Al12Co7 (P-1); hybrid DFT (HSE06); density of states within about 0.4 eV of the Fermi level: 0.297 states/eV per atom
SnMnSe4 (P2/m), ultrathin sheet, number of layers: 2; r2SCAN+rVV10; mean distance to the nearest neighbour: 2.546 Å; height between the outermost atoms: 9.194 Å; mean spacing of the layers: 6.148 Å
La8Bi3Te4Se (R-3m), Mo substituting for Bi, 1 in 6; DFT (PBEsol); substitution energy: 3.99 eV
Zn8Pt2Mn (Immm), (010) face, thickness t = 7.0 Å; DFT (PBEsol) (remark: not the ground state); work function: 4.41 eV
Au6AgBi5In4 (Fmmm); DFT (r2SCAN) (remark: doubtful: it includes the strain energy of another functional's geometry); energy of mixing from Au3Ag3In2 and Au3Bi3In2 in the Pmmm structure: 30.92 meV/atom
MoNbTaP3 (Cm); r2SCAN+SOC; density of states within about 0.2 eV of the Fermi level: 0.376 states/eV per atom
In3ScS6 (P2_1/m), (010) face, thickness t = 5.7 Å; DFT (r2SCAN); surface energy: 0.46 J/m²
Sc3Pd2In3 (P-62m), (10-10) surface, 12.8 Å film; r2SCAN+rVV10+SOC; density of states within about 0.2 eV of the Fermi level: 0.722 states/eV per atom
NbAu4, (0001) film, about 12 Å thick ({111} on the underlying cubic axes), with Ni for the outermost Au; DFT (r2SCAN) (remark: doubtful); work function: 4.25 eV
In6Zr (Fm-3m), Mg_In defect, site fraction 1/24; hybrid DFT (HSE06); substitution energy: -0.43 eV
ZnNbSc2 (P4/mmm), neutral Nb_Sc defect, 32-atom supercell, referenced to the pure elements; PET-OMat-S (machine-learned potential); defect formation energy: 0.54 eV
YBa2O3F (P4/nmm), (100) face, thickness t = 6.5 Å; hybrid DFT (HSE06); electron affinity: 0.98 eV
WCuBa2O6 (I4/mmm), neutral F_i defect, calculated in a cell of 30 atoms; hybrid DFT (HSE06) (remark: doubtful); calculated widest gap near the Fermi level: 1.909 eV
PtYCa2Sr (P2/m); hybrid DFT (HSE06); density of states within about 0.4 eV of the Fermi level: 0.657 states/eV per atom
Rh2O3(II)-type Fe2O3 (Pbcn), (100) face, thickness t = 3.4 Å; hybrid DFT (HSE06) (remark: doubtful: it includes the strain energy of another functional's geometry); surface energy: 1.11 J/m² [measured: Fe2O3 (R-3c): mean surface energy = 1.35 J/m² (300 K)]
AgAu (P-6m2), (11-20) face, thickness t = 7.1 Å; r2SCAN+rVV10 (remark: doubtful: it includes the strain energy of another functional's geometry); surface energy: 1.36 J/m²